r²SCAN gives O interstitial in amorphous InGaZnO4 (cooling rate 3 K/ps) (charge -2, as an oxide ion, with O bonded to Ga at 1.81 Å, Ga at 1.86 Å, In at 2.12 Å) (remark: a learned potential made the glass) a highest harmonic wavenumber of the defect's atoms, with the host held of 710 cm-1 and a Bader charge of that O of -1.31 e.